crystal & system & method & remark & result \\
\hline
F impurity in a Σ7 [-111](321) symmetric tilt boundary of FCC Rh & taking the place of rhodium atoms, 1.23 solute atoms per square nanometre & PBEsol + Landauer transport & the same calculation in r2SCAN missed its lab check on pure metals' clean boundaries; may not be converged & added area-specific resistance vs. the undoped boundary 0.021 fΩ m²; Sharvin-corrected specific resistance 0.528 fΩ m²; 1 − T̄ (T̄ = mean electron transmission probability) 54.8 %; G/A (Landauer) 1.038 ×10¹⁵ S/m² \\
Mg at the Σ3 (112)[1-10] symmetric tilt grain boundary (coherent twin) in bcc Mo & substituting for Mo, 2.74 solute atoms per nm² & LAK + Landauer transport & the same calculation in r2SCAN missed its lab check on pure metals' clean boundaries; the solute hardly binds there; the solute's site lies off the boundary plane; may not be converged & added area-specific resistance vs. the undoped boundary 0.191 fΩ m²; Sharvin-corrected specific resistance 0.868 fΩ m²; 1 − T̄ (T̄ = mean electron transmission probability) 50.0 %; G/A (Landauer) 0.5763 ×10¹⁵ S/m² \\
substitutional Mo on Al sites at the Σ3 (112)[1-10] STGB in CsCl-structured NiAl & solute concentration per unit boundary area: 1.24 nm⁻² & LAK + Landauer transport & the same calculation in r2SCAN missed its lab check on pure metals' clean boundaries; may not be converged & added area-specific resistance vs. the undoped boundary 0.282 fΩ m²; Sharvin-corrected specific resistance 0.588 fΩ m²; 1 − T̄ (T̄ = mean electron transmission probability) 38.1 %; G/A (Landauer) 0.6473 ×10¹⁵ S/m² \\
Mn substituting for Al at the Σ5 (210)[001] symmetric tilt grain boundary in L12 Al3Sc & 2.68 solute atoms per nm² & r²SCAN + Landauer transport & this method missed its lab check on pure metals' clean boundaries; what a magnetic solute adds depends strongly on the functional; may not be converged & added area-specific resistance vs. the undoped boundary 0.78 fΩ m²; Sharvin-corrected specific resistance 2.32 fΩ m²; 1 − T̄ (T̄ = mean electron transmission probability) 57.2 %; G/A (Landauer) 0.2466 ×10¹⁵ S/m² \\
interstitial H at the (211) twin boundary in θ-CuAl2 & 2.71 solute atoms per nm² & PBEsol + Landauer transport & the same calculation in r2SCAN missed its lab check on pure metals' clean boundaries; may include another fault beside the boundary; may not be converged & added area-specific resistance vs. the undoped boundary 0.087 fΩ m²; Sharvin-corrected specific resistance 0.954 fΩ m²; 1 − T̄ (T̄ = mean electron transmission probability) 48.5 %; G/A (Landauer) 0.5086 ×10¹⁵ S/m² \\
S at the asymmetric 52.2° grain boundary (3 -4 0)/(2 -11 10) (Σ75) in fcc Cu & lowest arrangement found, 8.34 solute atoms per nm² & r²SCAN + Landauer transport & this method missed its lab check on pure metals' clean boundaries; the solute changed the boundary's structure; a lower structure may exist & added area-specific resistance vs. the undoped boundary 1.341 fΩ m²; Sharvin-corrected specific resistance 1.54 fΩ m²; 1 − T̄ (T̄ = mean electron transmission probability) 64.2 %; G/A (Landauer) 0.4178 ×10¹⁵ S/m² \\
interstitial carbon at an asymmetric 70° grain boundary in hexagonal close-packed ruthenium, boundary planes (10 -6 -4 1)/(8 -6 -2 -9) & site ranked 19 of 94 by stability with a machine-learned interatomic potential (1 = most stable), 0.99 solute atoms/nm² & LAK + Landauer transport & the same calculation in r2SCAN missed its lab check on pure metals' clean boundaries & added area-specific resistance vs. the undoped boundary 0.082 fΩ m²; Sharvin-corrected specific resistance 0.847 fΩ m²; 1 − T̄ for electrons incident from the (10 -6 -4 1) grain (T̄ = mean transmission probability) 54.5 %; 1 − T̄ for electrons incident from the (8 -6 -2 -9) grain (T̄ = mean transmission probability) 59.9 %; G/A (Landauer) 0.6758 ×10¹⁵ S/m² \\
substitutional Zn on Al sites at the Σ3 (112)[1-10] STGB in CsCl-structured RuAl & solute concentration per unit boundary area: 4.59 nm⁻² & PBEsol + Landauer transport & the same calculation in r2SCAN missed its lab check on pure metals' clean boundaries; may not be converged & added area-specific resistance vs. the undoped boundary 0.090 fΩ m²; Sharvin-corrected specific resistance 0.712 fΩ m²; 1 − T̄ (T̄ = mean electron transmission probability) 49.4 %; G/A (Landauer) 0.6931 ×10¹⁵ S/m² \\